DFT results

## SbSe2 [P-3m1]
a learned potential, harmonic, on a structure that the potential relaxed and DFT didn't results
lowest zone-center optical phonon frequency (MLIP, imaginary shown as negative): 118 cm-1
maximum phonon frequency at Γ from a machine-learned interatomic potential (no NAC): 242 cm-1
lowest phonon frequency at cell-doubling wavevectors from a machine-learning potential (negative if imaginary): 26 cm-1
largest imaginary phonon frequency from a machine-learning potential (given as negative, 0 if none): 0 cm-1
maximum phonon frequency (machine-learning potential): 246 cm-1
average phonon frequency from a machine-learning interatomic potential: 116 cm-1

## MgCo2O4 [Fd-3m]
first-order quasi-harmonic phonons in HSE06 (with r2SCAN's k-mesh correction) results
mean atomic volume at 300 K from the HSE06 hybrid functional with lattice vibrations included: 9.44 A^3/atom
degree of cancellation of the positive part of the thermal expansion by negative-γ phonon modes at 300 K with the HSE06 hybrid functional: 5 %

## In2Pt3Sb [Cmcm]
r2SCAN+rVV10 results
V/N: 20.1 A^3/atom

## AsBO3 [Pna2_1], gap: HSE06, wavelength: 355, thickness: 500
an independent-particle absorption spectrum (r2SCAN, shifted to HSE06's gap) results
calculated energy of the absorption threshold above the fundamental gap: 0.03 eV
refractive index at 355 nm: 1.71
birefringence at 355 nm: 0.145

## Cd2NiO4 [C2/m], temperature: 600, bands: hse06, carriers: holes, doping: 19
strained cells' stresses (r2SCAN+U) results
longitudinal elastic modulus (AMSET input): 192 GPa

## Ba2Ge4Te3Se7 [Cc]
r2SCAN+rVV10 results
phonon thermal conductivity κ_ph in the direction where it is highest, from the Boltzmann equation with r2SCAN at 300 K: 0.28 W m-1 K-1

## ReS4V [Pmma], (100) slab
r2SCAN+rVV10 results
VBM depth below vacuum: 5.52 eV

## (C2H6)(CH4)(HCl)2(PBrF2) [P1]
G0W0 from r2SCAN results
calculated lowest direct QP bandgap (G0W0, before subtracting the exciton binding energy): 8.76 eV